According to TASK, an O vacancy with added F near the interface of orthorhombic Hf0.5Zr0.5O2(100) on amorphous SiO2 (at a depth of 0.7 Å in orthorhombic Hf$_{0.5}$Zr$_{0.5}$O$_{2}$, measured from interface 1) (remark: one site in one model; the same calculation in HSE06 missed its lab check) has an ε(+1/0) − E$_{VBM}$ (orthorhombic Hf$_{0.5}$Zr$_{0.5}$O$_{2}$) of 5.09 eV and an ε(0/-1) − E$_{VBM}$ (orthorhombic Hf$_{0.5}$Zr$_{0.5}$O$_{2}$) of 5.13 eV.